Calculated properties

## quartz (silica) [No. 154], complex of a substitutional C impurity at the O site and a substitutional C impurity at the O site
DFT-r2SCAN results
metastable (+/0) level relative to the valence band maximum: 1.26 eV

## MgRu2Ga2 intermetallic [No. 127], (110) facet, terminated by half a plane of Mg over Ru
DFT-r2SCAN results
work function Φ: 3.7 eV

## SrCaSi [Pnma], neutral Si vacancy, Si-rich
DFT-r2SCAN results
formation energy of the unrelaxed defect: 2.99 eV

## ordered GeTe0.5Se0.5 [No. 160], substitutional N impurity at the Te site
DFT-HSE06 results
(0/-) level relative to the valence band maximum: 0.01 eV
(0/-) level's depth below the conduction band minimum: 0.44 eV

## ordered MgSe0.5S0.5 [No. 166], missing S atom, in the growth limit that most favours this defect
r2SCAN with HSE06 band edges results
formation energy at the VBM for charge state +2: -2.33 eV
formation energy at the VBM for charge state +1: -0.58 eV
formation energy at the VBM for charge state 0: 1.50 eV
formation energy at the VBM for charge state -1: 4.81 eV

## strontium nickel molybdate (Sr2NiMoO6) [No. 87], (001) facet, terminated by NiMoO4 over Sr2O2, from the bulk band edges
DFT-HSE06 results
electron affinity: 3.6 eV

## MgAg2In intermetallic [No. 225], (110) facet, terminated by MgAg2In over MgAg2In
DFT-r2SCAN results
work function Φ: 4.3 eV

## LuBi(BO3)2 [R-3], Bi on Lu's site
DFT-HSE06 results
(0/4-) level relative to the valence band maximum: 3.87 eV
(0/4-) level's depth below the conduction band minimum: 1.38 eV